First-principles data

Calculations on the In3GaAlP5 (010) surface (Imm2, no. 44) (4.0 Å thick) with r²SCAN yield an EA of 3.64 eV.
With GGA-PBEsol, we obtain for GeSb2Te4 (R-3m, no. 166) a V/N of 28.8 Å³/atom.